First-principles data

hybrid DFT (HSE06) gives the (Zn_Si–V_Si) defect complex in diamond cubic Si [Fd-3m, cubic] (charge -1, spin 1/2, about Cs symmetry, nucleus: Si with 4 Si at 2.35 to 2.36 Å, 3.98 Å from the atom with the most spin, mean of 2 alike) a net spin on the atom (in its Voronoi cell) of 0.020 electrons, a net s spin on the atom (in its PAW sphere) of 0.002 electrons, a net p spin on the atom (in its PAW sphere) of 0.008 electrons and a net d spin on the atom (in its PAW sphere) of 0.001 electrons.